Formula & Case & Method & Remark & Segregation energy relative to the same defect in bulk MoSi2 (negative = favourable) [eV] \\
\hline
diffusion of the pair of substitutional Mg and a vacancy on Si sites along the coincidence interface of tetragonal MoSi2(110) with Ti-terminated TiN(111) & matched at 4:9 surface cells, rotated by 0.1°, TiN strained by 0.9% and 0.6% & RPBE & the same calculation in r2SCAN missed its lab check; an idealized interface; may be too low, as the bulk's cell is small & -1.32 \\